compound & case & method & remark & isotropic hyperfine interaction constant of the ¹⁷O nucleus [MHz] & principal ¹⁷O hyperfine coupling constant of smallest magnitude [MHz] & principal ¹⁷O hyperfine coupling constant of intermediate magnitude [MHz] & largest-magnitude ¹⁷O A-tensor principal component [MHz] \\
\hline
amorphous InGaZnO4 of low density (5.24 g/cm³) & O atom (neighbours Zn at 1.99 Å (which has 4 O), In at 2.14 Å (4 O), In at 2.16 Å (4 O), In at 2.38 Å (6 O); 2.74 Å from the defect) at an O vacancy (charge +1; the missing O was bonded to 2 In and 2 Zn; nearest metals In at 2.2 Å, Zn at 2.4 Å, In at 2.5 Å, Zn at 2.6 Å and Ga at 3.7 Å) & HSE06 on r2SCAN geometries & not checked against measurements; a learned potential made the glass; this form is never the stable one in HSE06 & -65.8 & -57.2 & -57.5 & -82.8 \\